* wurtzite ZnO (0001) slab model (space group P63mc, 6 cation layers, no substrate), 2×2 lateral cell of 36 Å², positive face decorated with OH⁻ and negative face with H⁺, 3 per face per cell: r2SCAN+rVV10 (remark: not checked against measurements; includes the effect of the field from its faces' net charge) excess stress per face along the cell's 6.46 Å edge (positive if tensile) 2.83 N/m, excess stress per face perpendicular to the cell's 6.46 Å edge (positive if tensile) 2.83 N/m, magnitude of the shear excess stress per face along the cell's 6.46 Å edge 0.00 N/m